First-principles data

formula & symmetry & case & method & work function [eV] \\
\hline
(110)-oriented Mg$_3$Au$_2$Zn$_2$ surface & Cmmm & 11.9 Å slab & optPBE-vdW & 4.34 \\
IrIn & C2/m & (010) surface, 8.9 Å film & LDA & 4.79 \\
(110)-oriented V$_2$NiCu surface & P4/mmm & 5.3 Å slab & LDA & 4.50 \\
HfTaSi & I4/mmm & (001) surface, 7.2 Å film & HSEsol & 3.32 \\
(100)-oriented CaPtSiGe$_2$ surface & I4mm & 13.1 Å slab & HSE & 4.16 \\
(010)-oriented NbRu$_4$CuAl$_4$ surface & Amm2 & 4.2 Å slab & r²SCAN & 4.68 \\
ScNiAl$_2$ & - & (001)-oriented film, thickness ≈ 13 Å & GGA-PBEsol & 4.04 \\
ZrTi2V2N5 & I4/mmm & (001) surface, 10.6 Å film & optB88-vdW & 3.39 \\
Ag3Cu2 & I4/mmm & (110) surface, 4.0 Å film & HSE & 4.39 \\
(10$\bar{1}$0)-oriented Ba$_2$MgSn$_6$ surface & P$\bar{3}$m1 & 12.0 Å slab & HSE & 2.86 \\
Pb3S2Se & C2/c & (010) surface, 6.3 Å film & GAM & 4.20 \\
Pt$_2$B & - & (010)-oriented film, ca. 8 Å thick, outermost platinum exchanged for gold & r²SCAN & 4.81 \\
La4AgZn2Al & R-3m & (10-10) surface, 7.6 Å film & r2SCAN+SOC & 2.94 \\
(001)-oriented CuPSe surface & Pnma & 5.4 Å slab & HISS & 5.15 \\
(10$\bar{1}$0)-oriented MgTiN$_2$ surface & R$\bar{3}$m & 5.2 Å slab & LDA & 3.88 \\
(10$\bar{1}$0)-oriented LaCuIn surface & P$\bar{6}$2m & 19.3 Å slab & AM05 & 2.15 \\
Sc2ZnAl3 & P63/mmc & (10-10) surface, 4.6 Å film & GGA-PBEsol & 3.72 \\
manganese disilicide & - & (001)-oriented film, ca. 15 Å thick, outermost silicon exchanged for germanium & LDA & 5.05 \\
ScGeTe & - & (100) film, about 10 Å thick (on the ordered crystal's own axes) & BLYP & 4.10 \\
(110)-oriented Ag$_3$Cu surface & P4/mmm & 6.0 Å slab & HSE03 & 4.15 \\
CaYPt4In2 & P-6m2 & (11-20) surface, 9.1 Å film & HSE12 & 3.86 \\
CaYSeS & R3m & (11-20) surface, 5.9 Å film & HISS & 2.24 \\
(11$\bar{2}$0)-oriented ordered Ba$_{0.5}$Sr$_{0.5}$F surface & R$\bar{3}$m & 8.8 Å slab & HSE & 2.21 \\
(001)-oriented PtPd$_2$Cu surface & Cmcm & 3.8 Å slab & HSE & 5.03 \\